First-principles data

DFT-HSE06 gives Ta5Ru3 (Cmmm) a volume of 16.1 Å³/atom.
DFT (LDA) predicts that GaAlB2N4 (Pm) (+3% (010) biaxial strain) has a volume of 8.4 Å³/atom.